Crystal; Symmetry; System; Theory; Remark; Principal ²⁷Al hyperfine value (smallest in size) [MHz]; Principal ²⁷Al hyperfine value (middle in size) [MHz]; Principal ²⁷Al hyperfine value (largest in size) [MHz]
α-aluminium oxide; R-3c; point defect Hf_Al, charge 0, spin 1/2, about C3 symmetry, nucleus: Al with 6 O at 1.85 to 1.99 Å, 5.02 Å from the atom with the most spin, mean of 3 alike; HSE; the isotropic part lacks core polarization; 3.66; 3.81; 4.74